Calculations on GdScO3 with the perovskite structure (+3% biaxially strained (001) film, Cc structure) with r2SCAN+rVV10 (remark: not checked against measurements; 4f levels left out) yield an O weight at the valence band maximum (VBM) of 0.94, a Sc contribution to the conduction band minimum of 0.45, a Gd contribution to the conduction band minimum of 0.44 and an O contribution to the conduction band minimum of 0.10.
With ωB97M-V//ωB97X-D3(BJ), we obtain for the gas-phase bond fission of SF4 yielding SF3 + F (remark: not checked against measurements) an energy required to break the bond at T = 0 K of 4.06 eV.
With B2GP-PLYP-D3(BJ)//ωB97X-D3(BJ), we obtain for the gas-phase ion-pair formation e⁻ + MoCl4(NMe2) → MoCl4⁻ + NMe2⁺ + e⁻ (remark: not checked against measurements; spin-contaminated; a ground state's spin is unsure; the ion is taken intact, though it has a lower isomer) a thermodynamic threshold energy at 0 K of 8.02 eV.
With ωB97X-D3(BJ), we obtain for gaseous SiEt2Cl2⁺ (doublet, cation of: dichlorodiethylsilane) a shortest Si–C bond length (central atom to ligand) of 1.843 angstrom, a center-to-ligand d_max(Si–C) of 2.145 angstrom, a r(Si-Cl) (center to ligand) of 1.993 angstrom, a C-Si-C bond angle of 102 °, a minimum bond angle θ(C–Si–Cl) of 102 ° and a largest angle subtended at Si by C and Cl of 117 °.